First-principles data

[r2SCAN] Sc3PSe2 (C2/c), using the Sc3PS2 cell parameters: mean distance to the nearest neighbour = 2.573 Å, mean distance from the Se site to its 6 nearest neighbours = 2.671 Å
[HSE06] Sc4Te3S4 (C2/m): density = 4.411 g/cm³, mean distance to the nearest neighbour = 2.615 Å, lattice constant a = 6.375 Å, lattice constant b = 13.21 Å, lattice constant c = 6.372 Å, β of the conventional cell = 104.3 °